Calculated properties

According to PBEsol ΔSCF on r2SCAN+rVV10 geometries, a surface Ru atom (bonded to 3 H and 9 Ru, and to Si of the adsorbate; 0.3 Å above the adsorbate-free surface's top heavy atom) beside reacted SiI4 (split into I3Si (on Ru) and I (on Ru)) on (0001) surface of ruthenium with every fcc hollow occupied by one hydrogen atom (surface coverage 0.99 nm⁻²) (remark: its lab check passed, but had no case like this; other products may be lower) has a core-level Ru 3d5/2 binding energy (from the Fermi level, calibrated to one measured line) of 279.84 eV and a core-level Ru 3d5/2 binding-energy shift (relative to the substrate's own line) of -0.15 eV.